Simulation summary

MACE-MPA-0 (machine-learned potential) run on Sc3Hf2ZrFeTe2 in Amm2, No. 38 finished: GH = 37.47 GPa, E_VRH = 97.22 GPa, maximum zone-centre vibrational frequency of the computational cell = 199.1 cm^-1, ΔH_mix relative to Sc3Zr3FeTe2 (Amm2) and Sc3Hf3FeTe2 (Amm2) = -20.15 meV per atom, VRH Poisson's ratio = 0.297, polycrystalline P-wave velocity = 4.109 km s⁻¹
PET-OMat-S (machine-learned potential) run on PdNiBi2 in P-3m1, No. 164 finished: GH = 31.42 GPa, E_VRH = 84.20 GPa, elastic constant C11 = 122.0 GPa, elastic constant C12 = 70.55 GPa, elastic constant C13 = 66.90 GPa, elastic constant C33 = 136.2 GPa
PET-OMat-S+D3(BJ) (machine-learned potential) run on InGa5Se6 in Cm, No. 8 finished: GH = 17.81 GPa, E_VRH = 44.70 GPa, VRH Poisson's ratio = 0.255
MACE-MPA-0+D3(BJ) (machine-learned potential) run on TaNb3N4O4 in Cm, No. 8 finished: GH = 54.21 GPa, E_VRH = 148.8 GPa, maximum zone-centre vibrational frequency of the computational cell = 896.2 cm^-1, ΔH_mix relative to TaNO (C2/m) and NbNO (C2/m) = -2.705 meV per atom, VRH Poisson's ratio = 0.373, polycrystalline P-wave velocity = 6.795 km s⁻¹
PET-MAD-S 1.6 (machine-learned potential) run on HfTiC2 in P4/mmm finished: GH = 176.5 GPa, E_VRH = 418.7 GPa, elastic constant C11 = 457.4 GPa, elastic constant C12 = 127.4 GPa, elastic constant C13 = 84.87 GPa, elastic constant C33 = 489.9 GPa
PET-OMat-S (machine-learned potential) run on Fe6AlAsN2 in I-42m finished: GH = 69.53 GPa, E_VRH = 177.4 GPa, elastic constant C11 = 236.6 GPa, elastic constant C12 = 77.33 GPa, elastic constant C13 = 77.88 GPa, elastic constant C33 = 247.9 GPa
DFT-r2SCAN run on In3GaN4 in P-43m, No. 215 finished: GH = 65.40 GPa, E_VRH = 171.6 GPa, ΔH_mix relative to InN (F-43m) and GaN (F-43m) = 33.26 meV per atom, VRH Poisson's ratio = 0.312, empirical Vickers hardness estimate = 9.875 GPa, polycrystalline P-wave velocity = 5.947 km s⁻¹
DFT-PBE run on GaAlNP in P3m1 (remark: doubtful) finished: GH = 54.69 GPa, E_VRH = 140.7 GPa, elastic constant C11 = 178.6 GPa, elastic constant C12 = 81.33 GPa, elastic constant C13 = 61.51 GPa, elastic constant C33 = 223.4 GPa
DFT-PBE run on AlGaSb2 in P-4m2, No. 115 finished: GH = 29.04 GPa, E_VRH = 72.36 GPa, ΔH_mix relative to GaSb (F-43m) and AlSb (F-43m) = 3.686 meV per atom, VRH Poisson's ratio = 0.246, polycrystalline P-wave velocity = 4.287 km s⁻¹, aggregate shear-wave velocity VS = 2.489 km s⁻¹
GFN1-xTB (tight binding) run on luzonite-type InGa3P4 in P-43m finished: GH = 35.16 GPa, E_VRH = 90.77 GPa, ΔH_mix relative to InP (F-43m) and GaP (F-43m) = -97.55 meV per atom, VRH Poisson's ratio = 0.291, empirical Vickers hardness estimate = 5.310 GPa, polycrystalline P-wave velocity = 5.446 km s⁻¹
MACE-MPA-0 (machine-learned potential) run on Hf2ZrTiN4 in Pmmm finished: GH = 133.6 GPa, E_VRH = 344.1 GPa, VRH Poisson's ratio = 0.288
MACE-MPA-0 (machine-learned potential) run on IrNiSi2 in Pmn2_1, No. 31 finished: GH = 86.69 GPa, E_VRH = 225.9 GPa, VRH Poisson's ratio = 0.303, polycrystalline P-wave velocity = 5.688 km s⁻¹, aggregate shear-wave velocity VS = 3.023 km s⁻¹, ΘD (elastic) = 423.0 K
PET-MAD-S 1.6 (machine-learned potential) run on SrHfSbBi in R3m, No. 160 finished: GH = 31.95 GPa, E_VRH = 79.43 GPa, elastic constant C11 = 92.56 GPa, elastic constant C12 = 22.85 GPa, elastic constant C13 = 37.41 GPa, elastic constant C33 = 83.29 GPa
PET-OMat-S (machine-learned potential) run on In3PSb2 in Imm2, No. 44 finished: GH = 22.15 GPa, E_VRH = 56.79 GPa, VRH Poisson's ratio = 0.282, empirical Vickers hardness estimate = 3.344 GPa, polycrystalline P-wave velocity = 3.740 km s⁻¹, aggregate shear-wave velocity VS = 2.061 km s⁻¹
PET-MAD-S 1.6 (machine-learned potential) run on Cu4BiAsP2S4 in Pm, No. 6 finished: GH = 26.63 GPa, E_VRH = 70.88 GPa, maximum zone-centre vibrational frequency of the computational cell = 424.5 cm^-1, ΔH_mix relative to Cu4BiAs3S4 (Pm) and Cu4BiP3S4 (Pm) = 2.077 meV per atom
DFT-PBE run on Ga3PAsSb in P3m1 (remark: doubtful) finished: GH = 35.58 GPa, E_VRH = 88.39 GPa, elastic constant C11 = 106.7 GPa, elastic constant C12 = 35.26 GPa, elastic constant C13 = 26.67 GPa, elastic constant C33 = 123.8 GPa
PET-OMat-S (machine-learned potential) run on AgTiGe in P-62m, No. 189 finished: GH = 41.22 GPa, E_VRH = 109.9 GPa, elastic constant C11 = 158.5 GPa, elastic constant C12 = 83.38 GPa, elastic constant C13 = 95.37 GPa, elastic constant C33 = 129.0 GPa
PET-OMAD-S (machine-learned potential) run on BAlIn2Sb2As2 in Amm2 finished: GH = 27.19 GPa, E_VRH = 70.65 GPa, maximum zone-centre vibrational frequency of the computational cell = 479.4 cm^-1, ΔH_mix relative to BAl3Sb2As2 (Amm2) and BIn3Sb2As2 (Amm2) = -6.777 meV per atom, VRH Poisson's ratio = 0.299, empirical Vickers hardness estimate = 4.106 GPa
PET-OMat-S (machine-learned potential) run on Be2Ge2As3P in Pm finished: GH = 47.53 GPa, E_VRH = 115.4 GPa, maximum zone-centre vibrational frequency of the computational cell = 547.4 cm^-1, ΔH_mix relative to BeGeAs2 (R3m) and BeGeP2 (R3m) = 0.870 meV per atom
AM05 run on In2PN in P-4m2, No. 115 (remark: doubtful) finished: GH = 35.42 GPa, E_VRH = 93.25 GPa, VRH Poisson's ratio = 0.316, polycrystalline P-wave velocity = 4.872 km s⁻¹, aggregate shear-wave velocity VS = 2.525 km s⁻¹, ΘD (elastic) = 307.3 K
PET-OMat-S (machine-learned potential) run on Cu5Zn2 in C2/m, No. 12 finished: GH = 39.26 GPa, E_VRH = 106.5 GPa
MACE-MPA-0 (machine-learned potential) run on MgZnGe2O6 in R3, No. 146 finished: GH = 72.72 GPa, E_VRH = 189.3 GPa, elastic constant C11 = 324.0 GPa, elastic constant C12 = 133.6 GPa, elastic constant C13 = 74.54 GPa, elastic constant C33 = 246.4 GPa
SevenNet-l3i5 (machine-learned potential) run on Ba2BiPbO6 in C2/m, No. 12 finished: GH = 42.22 GPa, E_VRH = 111.4 GPa, maximum zone-centre vibrational frequency of the computational cell = 460.1 cm^-1, ΔH_mix relative to BaBiO3 (C2/m) and BaPbO3 (C2/m) = -7.948 meV per atom, VRH Poisson's ratio = 0.319, polycrystalline P-wave velocity = 4.530 km s⁻¹
DFT (LDA) run on Sc2Ge2S5 in P-3m1, No. 164 finished: GH = 30.66 GPa, E_VRH = 77.40 GPa, elastic constant C11 = 128.9 GPa, elastic constant C12 = 34.77 GPa, elastic constant C13 = 25.89 GPa, elastic constant C33 = 75.86 GPa